Formula, Symmetry, System, Functional, Remark, Result
cristobalite-like germanium diselenide, "I-42d, no. 122", La_Ge, r2SCAN+rVV10, -, "Δr(La) from the lattice site, q = +1 2.46 Å"
"substitutional La_Ta in the a-Ta2O5-based stack between TiN(001) electrodes, O excess 5.2 nm⁻²", -, "2.9 Å from the electrode's outer plane at interface 1, at a site bonded to 1 N + 6 O, 8.6×10¹³ per cm²", LAK, one site in one model; includes a wider rearrangement of the stack; not checked against measurements, formation energy at the electrode's Fermi level (against double hcp La and bcc Ta) -1.57 eV
H/Ge(100)-(2×1) at 1 ML coverage (one H on each dimerized Ge), -, "band of the Hf-N stretch of N bonded to two C and Hf (mixed with the N-C stretch of CH2 bonded to C and N; the lower in wavenumber of 2 such; one mode per cell) at the reacting site after the step Ge-H* + Hf(NEtMe)4 → Ge-Hf(NEtMe)3* + HNEtMe, 1.3 nm² cell", rev-vdW-DF2, the product may have lower forms, harmonic frequency 498 cm⁻¹
surface reaction SiH2I2(a) → SiH2I(a) + I(a) on the Si termination of TaSi2(10-12) in the presence of 11.8 preadsorbed Si atoms per nm², -, 1.53 nm² cell, r2SCAN+rVV10//rev-vdW-DF2, not checked against measurements, reaction energy for separately adsorbed reactants and products -1.43 eV
intermediate local minimum on the PES of the gas-phase insertion TiBr4 + GeH2 → Ti(GeH2Br)Br3, -, "singlet, with both the old and the new bonds, off the path", r2SCAN-D4//ωB97X-D3(BJ), not checked against measurements, 298 K enthalpy referenced to the isolated reactants -111.7 kJ mol⁻¹
Ga2O3 in the amorphous phase, -, "O atom (bonded to 3 Ga; 3.73 Å from the defect) at interstitial H (charge -1; as a hydroxyl; nearest metals Ga at 2.5 Å, Ga at 2.5 Å, Ga at 2.7 Å, Ga at 2.9 Å and Ga at 3.1 Å)", LAK on r2SCAN geometries, "such values missed their lab check; a learned potential made the glass; metals trap two of the electrons; the sign means little, as η is near 1", C_Q(¹⁷O) 4.35 MHz
2-atom Ir cluster on the bare m-WO3(001) surface, -, unreacted with the surface, HSE06+D3(BJ)//r2SCAN+rVV10, the same calculation in r2SCAN+rVV10 missed its lab check; an atom lies within the surface, "total energy difference, heaped or upright configuration minus flat-lying configuration 0.38 eV"
rocksalt-structured AlN with 8.33% of its cation sites taken by Be and 8.33% by Ti, -, "stress-free, one quasi-random Al40Be4Ti4N48 cell", GGA-PBEsol, not checked against measurements, cell length a 4.052 Å
amorphous phase of In-Ga-Zn-O with 2:1:2 cation stoichiometry, -, "O atom (bonded to 3 In; 3.47 Å from the defect) at interstitial H (charge +1; as a hydroxyl; nearest metals Zn at 2.5 Å, Zn at 2.6 Å, In at 2.8 Å, In at 2.8 Å and In at 3.2 Å)", HSE06 on r2SCAN geometries, such values missed their lab check; a learned potential made the glass; includes a lasting rearrangement of the glass, C_Q(¹⁷O) 4.87 MHz
the gas-phase ion-pair formation e⁻ + BMe2(OSiMe3) → BMe(OSiMe3)⁺ + CH3⁻ + e⁻, -, -, CCSD(T)//ωB97X-D3(BJ), not checked against measurements, thermochemical threshold at 0 K 9.35 eV
the aqueous cleavage of the Si-O bond of SiF3-OAl(OH)3⁻ (a cluster model of a silicate of Al) by water, -, "3 further explicit waters, in pure water, associative path", ωB97M-V/SMD//B3LYP-D4, "this method missed its lab check; includes the metal's uptake of water; the metal may hold too few waters; forms with a further bridge, which can be much lower, were left out", "free energy of adduct intermediate IM3 with respect to the isolated reactants at 25 °C 10.3 kJ mol⁻¹; G(TS4) − G(separated reactants) for Si–O bond formation at 25 °C 30.1 kJ mol⁻¹; ΔG_IM4 relative to the sum of the isolated reactants (adduct, T = 25 °C) 24.7 kJ mol⁻¹; free energy of intermediate 5 (adduct) at 25 °C with respect to the separated reactants 34.2 kJ mol⁻¹; Gibbs free energy of TS6 (Si-O bond cleavage) relative to the separated reactants at 25 °C 48.0 kJ mol⁻¹; Gibbs free energy change from the separated reactants to the product complex at 25 °C 14.4 kJ mol⁻¹"
short-circuited capacitor of (100)-oriented tetragonal Hf0.5Zr0.5O2 (space group P42/nmc) with (110)-oriented platinum electrodes, -, "8 cation planes thick, ordered alloy, clamped to the polar phase's lattice, pseudocubic indices, fourfold axis in the plane along the polar phase's long axis, fcc Pt strained to fit the film, abrupt single-domain model", r2SCAN+rVV10, not checked against measurements; the electrode is strained by up to 5.7%; an electrode reconstructed, strength of the electric field in the film perpendicular to its plane 0.2 MV/cm
TiSi2O6 glass, -, "one HCl molecule, at one cell's bottleneck, in a ring of 2 Ti, 4 Si and 6 O atoms, centred 1.8 Å from the nearest atom of the undisturbed glass, closest contact H to O 2.14 Å", transition-state theory on r2SCAN+rVV10, "not checked against measurements; a learned potential made the glass; for the intact gas, which may also react with the glass; uncertain by an order of magnitude or more; a real film may be far more permeable", "log10 permeability coefficient (mol m⁻¹ s⁻¹ Pa⁻¹) for that cell at 200 °C, dilute gas -30.7; log10 permeability coefficient (mol m⁻¹ s⁻¹ Pa⁻¹) for that cell at 400 °C, dilute gas -26.1; log10 permeability coefficient (mol m⁻¹ s⁻¹ Pa⁻¹) for that cell at 900 °C, dilute gas -21.4"
α-cristobalite SiO2(101) surface with 4.9 single silanols/nm², -, "etch step (*NH)SiF(CH3)2 + HF(g) + H2O(g) → *NH2 + H2O(g) + SiF2(CH3)2(g) (HF breaking the last Si-N back bond, with H2O as the proton's relay), 1.63 nm² cell", HSE06-D3(BJ)//r2SCAN+rVV10 with a ωB97M-V cluster correction, not checked against measurements, total binding energy of the two coadsorbed reactants relative to the free molecules and surface (negative if bound) -1.24 eV; net energy change from isolated reactants to isolated products -0.49 eV; final-state energy relative to the separated reactants (products still adsorbed) -1.43 eV; energy required to desorb both gaseous products 0.95 eV
"C interstitial near the interface of SiO2 on the (0001) and (000-1) faces of 4H-SiC, model 3", -, "0.6 Å into the amorphous SiO2 from interface 2, the C face, (000-1), of 4H-SiC against SiO2, bonded to 1 C + 1 O at charge +2, bonded to 1 C + 1 H + 2 Si at charge -2", HSE06, one site in one model; the defect moves or rebonds away from this site; this method missed its lab check, "A_iso(C-13) at the site of maximum spin density, q = -1 82.3 MHz"
2H-WSe2 (P63/mmc) with V on 4.17% of the W sites (6.7×10²⁰ cm⁻³), -, "bulk layered crystal, periodic array of neutral dopants, at the undoped r2SCAN+rVV10 lattice, no spin-orbit coupling", r2SCAN on r2SCAN+rVV10 geometries, the same calculation in HSE06 missed its lab check; the sampled k-points may miss some valleys, hole Drude effective mass 0.928 m0; ħω_p 0.999 eV